Simulation summary

Crystal & Space group & Functional & Remark & Energy of formation [eV per atom] \\
\hline
Sc$_3$CoAl$_3$Ga$_2$ & P-62m & GAM & - & -0.47 \\
Cr2Tl & I4/mmm & GAM & - & 0.83 \\
Sc$_4$Se$_3$Te$_3$ & Cm & r2SCAN+D3(BJ) & - & -1.66 \\
BaSrRh2Co2As4 & No. 21 & SOGGA & - & -0.70 \\
AgMg$_2$BO$_4$ & I-42m & HSE06 & - & -2.14 \\
Na2CdSnBr6 & R3 & PBEsol & - & -1.22 \\
Na$_2$ScO$_6$Br & R-3 & SOGGA & - & -1.29 \\
Sr$_2$Ag$_6$Al$_3$Ga & P-6m2 & HSE06 & - & -0.23 \\
Mg$_4$AlGa$_3$As$_4$O$_4$ & P1 & HSE06 & - & -1.39 \\
Ta$_2$Hf$_2$MoP$_5$ & P-6m2 & AM05 & - & -0.99 \\
Ir4In4AlB & C2/m & PBEsol & - & -0.31 \\
HfSnPtS$_6$ & P3m1 & HSE06 & doubtful: it includes the strain energy of another functional's geometry & -0.87 \\